Computed values

HSE predicts that the W_Hf–H_i complex in monoclinic HfO2 (charge +1, spin 1, about C1 symmetry, nucleus: Hf with 7 O at 2.04 to 2.25 Å, 3.36 Å from the atom with the most spin, the lower in isotropic coupling's size of 2 such) (remark: hardly checked against measurements for such a metal; the isotropic part lacks core polarization) has a principal component of A(¹⁷⁷Hf) with the smallest absolute value of 6.20 MHz, a ¹⁷⁷Hf A-tensor eigenvalue of intermediate magnitude of 6.55 MHz and a largest-magnitude principal value of the ¹⁷⁷Hf hyperfine tensor of 7.18 MHz.